## otherwise H-covered Si(110), reaction Sb(CH3)3(g) → Sb(CH3)2* + CH3* (dissociative adsorption) at two bonded surface atoms (bare Si and bare Si), 1.25 nm² cell
r2SCAN+rVV10 results
new Sb-Si bond length in the product: 2.66 angstrom
new C-Si bond length in the product: 1.89 angstrom